formula	space group	system	theory	work function [eV]
TlNi2Te2	I4/mmm	(102) surface	r²SCAN	4.22